formula  symmetry  theory  bulk elastic modulus [GPa]
Cr₄AlAgS₈  F4̄3m  r2SCAN meta-GGA  92